The (11-20) surface of AlB3N4 [R3m] (6.7 Å film) was studied in HSE12, where its calculated band gap equals 3.68 eV.

Within r2SCAN+rVV10, a substitutional lanthanum impurity at the strontium site (La(Sr)) (site 2 of 2) in Sr3Cu4As4 [#164] (1 in 9) is found to have a substitution energy of -0.86 eV.

Within r²SCAN, a substitutional gallium impurity at the tin site (Ga(Sn)) in NpIrSn [#189] (16.7% Ga) is found to have a density of states within about 0.4 eV of the Fermi level of 0.866 states/eV per atom, a spin polarisation near the Fermi level of 48.45 %, a net spin moment of the cell of 20.78 μB and a largest spin moment on one atom of 3.587 μB.

Rb2ZrBr6 [#87] was studied in r2SCAN+rVV10, where its calculated widest gap near the Fermi level equals 3.069 eV and its calculated gap between filled and empty levels equals 3.069 eV.